1. Zn2Ga4SeS7 [Pm]: rev-vdW-DF2 (remark: doubtful: the gap is so narrow that the bands may be crossed or inverted) theoretical band gap E$_g$ 0.02 eV
2. monoclinic MgCd$_2$Zn$_3$Te$_6$ [Pm], gallium substituting for zinc (site 3 of 3), 1 in every 12 substituted: DFT-r2SCAN theoretical largest eigenvalue gap in the neighborhood of the Fermi level 0.943 eV, theoretical HOMO-LUMO gap 0.000 eV
3. triclinic CuC$_3$NH$_4$I [P$\bar{1}$]: rVV10 formation enthalpy -0.19 eV/atom
4. orthorhombic ZrRhPdAu [Pmmm], neutral gold antisite on the palladium site, 32-site supercell, all Δμ = 0 relative to the elemental phases: DFT-r2SCAN E$_f$ 1.21 eV
5. Mg2CdZnO4 [P-4m2], Ag substituting for Zn, 1 in 8: DFT-r2SCAN net spin magnetization integrated over the cell 1 Bohr magnetons, largest on-site spin moment 0.352 Bohr magnetons
6. Rh3Ni [Pm-3m]: PET-OMat-S (machine-learned potential) (remark: without LO-TO splitting) highest Γ-point phonon frequency 219 cm^-1
7. triclinic FePdPt$_3$ [P$\bar{1}$]: PBEsol+DMFT maximum PM-phase persistent d-shell moment 2.873 Bohr magnetons, largest instantaneous d-shell magnetic moment 3.018 Bohr magnetons
8. orthorhombic Y$_2$GeSb [Cmcm]: r2SCAN+SOC DOS near E$_F$ (about ±0.2 eV) 0.329 states/eV per atom
9. Zr3SSe4Te [P3m1], neutral Se-on-Te antisite, 36-atom cell, from the pure elements: MS0 (remark: doubtful: it includes the strain energy of another functional's geometry) E$_f$ -0.76 eV
10. Ba3Cu2Fe2O5Se2 [I4/mmm], neutral Fe-on-Cu antisite, 28-atom cell: DFT-r2SCAN (remark: not the ground state) DOS near E$_F$ (about ±0.4 eV) 0.253 states/eV per atom, spin polarisation near the Fermi level -81.91 %, net spin magnetization integrated over the cell 22.81 Bohr magnetons, largest on-site spin moment 3.791 Bohr magnetons
11. orthorhombic K$_2$LiGaAs$_2$ (110) surface [Cmce], 4.8 Å thick film: DFT-PBEsol electron affinity 2.14 eV
12. monoclinic Ag$_2$SnSe$_3$ [Cm], neutral selenium vacancy (next to 2 Ag and 2 Sn), cell size N$_{atoms}$ = 36: PBE0-1/3 (remark: doubtful) theoretical largest eigenvalue gap in the neighborhood of the Fermi level 1.657 eV, theoretical HOMO-LUMO gap 1.657 eV; vs measured: undoped Ag2SnSe3 (phase not stated): band gap 0.81 eV (293 K, photoelectric gap, photoconductivity)
13. rhombohedral PtPd$_2$Te$_3$Se$_3$ [R3]: DFT (LDA) DOS near E$_F$ (about ±0.2 eV) 0.445 states/eV per atom
14. tetragonal Ba$_2$AgCu$_3$As$_4$ [P$\bar{4}$m2], neutral arsenic vacancy (site 1 of 3), 30-site supercell, all Δμ = 0 relative to the elemental phases: DFT-PBEsol E$_f$ 0.96 eV
15. Nb3Rh [P4/mmm], W substituting for Nb (next to 8 Nb), 1 in 24: HISS DOS near E$_F$ (about ±0.4 eV) 0.587 states/eV per atom
16. tetragonal Zr$_4$NiZn$_3$ (110) surface [P4/mmm], 4.6 Å thick film: HISS (remark: doubtful: it includes the strain energy of another functional's geometry) surface energy 1.80 J/m²
17. tetragonal VFePtPd (100) surface [I$\bar{4}$m2], 3.8 Å thick film: PBEsol+DMFT maximum PM-phase persistent d-shell moment 2.831 Bohr magnetons, largest instantaneous d-shell magnetic moment 2.941 Bohr magnetons
18. tetragonal PtAg$_4$ [I4/m]: WC theoretical band gap E$_g$ 0.00 eV
19. Cs2ScAgF6 [Fm-3m], neutral Ag interstitial, 40-atom cell, from the pure elements: MS0 (remark: doubtful: it includes the strain energy of another functional's geometry) E$_f$ 4.75 eV
20. rhombohedral ordered In$_{0.25}$Ga$_{0.75}$S [R3m], tin substituting for gallium (site 1 of 3), 1 in every 12 substituted: r2SCAN+rVV10 (remark: doubtful: the moment doesn't fit the electron count, so bands are partly filled on this k-mesh) theoretical largest eigenvalue gap in the neighborhood of the Fermi level 0.886 eV, theoretical HOMO-LUMO gap 0.000 eV
21. TiSn$_4$S$_5$Se$_5$, phosphorus substituting for sulfur (site 1 of 5) in a sheet, 1 in every 10 substituted: DFT-PBEsol (remark: doubtful: it relaxed to a cell whose proportions differ from the given one's by over 8%) theoretical HOMO-LUMO gap 0.000 eV
22. tetragonal AgIn$_4$ [I4/m]: WC DOS near E$_F$ (about ±0.2 eV) 0.449 states/eV per atom
23. hexagonal Cr$_4$AuGaC$_2$ (11$\bar{2}$0) surface [P$\bar{6}$m2], 4.3 Å thick film: DFT-PBEsol average nearest-neighbor distance 2.054 angstrom, film thickness t from the outermost nuclear positions 3.073 angstrom, smallest interatomic separation 1.852 angstrom
24. orthorhombic Fe$_2$CoNi$_5$ [Cmmm]: DFT-r2SCAN DOS near E$_F$ (about ±0.4 eV) 0.528 states/eV per atom, spin polarisation near the Fermi level -50.20 %, Voigt–Reuss–Hill shear modulus 109.0 GPa, Young's modulus E in the Hill approximation 279.1 GPa, largest on-site spin moment 3.135 Bohr magnetons, E$_{mix}$ (ref. Co$_3$Ni$_5$ and Fe$_3$Ni$_5$, both Cmmm) -49.33 meV atom⁻¹